DFT results

optB88-vdW run on SnPtTe (100) in Pca21, #29, thickness t = 6.5 Å (remark: doubtful: it includes the strain energy of another functional's geometry) finished: specific surface energy = 0.97 J m-2